DFT results

Calculations on thortveitite-type Mg2As2O7 (space group C2/m) with r²SCAN yield a formation energy of -2.0 eV/atom. Calculations on wurtzite indium antimonide with r2SCAN+rVV10 yield a formation energy of -0.2 eV/atom. Experiment gives InSb (cubic, F-43m) a formation enthalpy of -30.5 kJ/mol (298 K).